Calculated properties

Calculations on tetragonal Li3AgCl4 (I-42m, #121) with PBEsol+D3 yield a lowest q = 0 optical phonon frequency ν_opt (minus sign if imaginary) of 51.95 1/cm.

With MACE-MPA-0 (machine-learned potential), we obtain for monoclinic AlIn3Si2S2 (C2, #5) a formation energy of -0.2 eV/atom.

With PET-OMat-S (machine-learned potential), we obtain for trigonal SnPb5S6 (P-31m, #162) a V/N of 27 A^3/atom.

With r2SCAN, we obtain for tetragonal CsRb3Na4Se2Te2 (I4mm, #107) a formation energy of -1.3 eV/atom.

Calculations on ZnSiN2 (I-42d) with LDA (remark: without LO-TO splitting) yield a maximum zone-center phonon frequency (no LO-TO splitting) of 893 1/cm.

Calculations on cubic VRhSb (F-43m, #216) (pressure: 2.5 GPa) with TASK yield a D(E) averaged from about 0.2 eV below to about 0.2 eV above EF of 0.898 states/eV per atom, an average Fermi velocity of 2.249 10⁵ m/s, a spin polarisation in the vicinity of the Fermi level of 71.62 % and a largest local spin magnetic moment μ_spin of 1.839 Bohr magnetons.

Calculations on orthorhombic InGa2P2Sb (Imm2, #44) (uniaxial strain ε = -1.5% along [010]) with HSE06 yield a computed min. direct gap of 0.881 eV, a strain energy of 1.909 meV atom⁻¹ and a σ (uniaxial, tension positive) of -1.660 GPa.

With BLYP, we obtain for tetragonal Ni5GeAl (P4/mmm, #123) a D(E) averaged from about 0.2 eV below to about 0.2 eV above EF of 1.021 states/eV per atom.

Calculations on monoclinic Ca3Sn2PbSe6 (C2/m, #12) with WC (remark: doubtful: it includes the strain energy of another functional's geometry) yield an energy relative to the composition-weighted average of CaPbSe2 and CaSnSe2 in their P4/mmm forms of 0.520 meV atom⁻¹.

Calculations on Ga3AlP4 (P-4m2) (+1.5% biaxial strain in the (001) plane, other dimensions held) with r2SCAN yield a strain energy of 5.408 meV atom⁻¹ and a half-trace of the in-plane stress tensor (compression negative) of 2.902 GPa.

Calculations on trigonal Ba3SnTi2O9 (P-3m1, #164) with vdW-DF3-opt2 yield a computed min. direct gap of 2.710 eV.

Calculations on tetragonal AuAlI4 (I-4, #82) with r2SCAN yield a density ρ of 5.080 g/cm³, a nearest-neighbor distance averaged over all atoms of 2.602 Å, a lattice parameter a of 6.395 Å, a c-axis length of 11.70 Å and an average Au-site bond length (4 nearest neighbors) of 2.805 Å.

Calculations on Ti2Pt2GeSi (P-4m2) (+2.4% biaxial strain in the (001) plane) with PBEsol yield a strain energy of 11.77 meV atom⁻¹ and a half-trace of the in-plane stress tensor (compression negative) of 4.810 GPa.

Calculations on Ba3BeN2S (P4/mmm) with r2SCAN (remark: without LO-TO splitting) yield a maximum zone-center phonon frequency (no LO-TO splitting) of 1147 1/cm.

Calculations on Na2HgSiS2Se2 (Fmm2) with HSE06 (remark: without LO-TO splitting) yield a maximum zone-center phonon frequency (no LO-TO splitting) of 500 1/cm.

Calculations on RbCuSe (P63/mmc) with PBEsol yield a computed energy gap of 0.2 eV.